Calculated properties

[HSE06] Ti₂Cu₂WRu₃ [P4mm]: frequency of the lowest Γ-point optical mode (negative values denote imaginary frequencies) = 84.56 cm^-1
[AM05] Ti₂Ag₅ [I4/mmm]: near-Fermi-level density of states (DOS, window half-width ≈ 0.2 eV) = 0.458 states/eV per atom
[vdW-DF3-opt1] CBrN [P4/nmm], external pressure of 0.5 GPa: volume = 20.3 Å³/atom
[PBEsol] Cd3HgSe4 [Pm] (remark: doubtful: the gap is so narrow that the bands may be crossed or inverted): calculated band-gap energy = 0.13 eV
[LDA] BaFeSeO₆ [P312]: total magnetic moment per atom = 0.22 μB per atom
[EAM (force field)] Pd2Co3Ni2 [R3m], -2% biaxial strain in the (11-20) plane: volume = 12.1 Å³/atom
[MACE-MPA-0 (machine-learned potential)] Mn6RuPd [Pm-3] (remark: not the ground state): frequency of the lowest Γ-point optical mode (negative values denote imaginary frequencies) = 79.62 cm^-1
[r²SCAN+D3(BJ)] POF [P2₁], uniaxial strain ∥ [001]: +3.6%, transverse dimensions constant: calculated band-gap energy = 4.42 eV
[r2SCAN] Mg₃CdO₄ [Pmmm]: lattice parameter a = 3.057 Å, cell parameter along the b axis = 4.385 Å, c lattice constant = 6.207 Å, density ρ = 4.976 g cm⁻³, ⟨dNN⟩ = 2.119 Å
[PBEsol] Hf₂Cr [C2/m]: Debye temperature ΘD from the average sound velocity = 278.4 K
[PBEsol] MnFe₂Co₄Ni₂ [P3m1] (remark: doubtful; without LO-TO splitting): top zone-centre optical mode = 291 cm^-1
[HSE06] rock-salt BaO [Fm-3m], +3% shear strain between [001] and [110]: ⟨dNN⟩ = 2.764 Å, distance from oxygen to the closest atom in its first coordination shell = 2.764 Å, longest O–neighbour distance in the first coordination sphere = 2.765 Å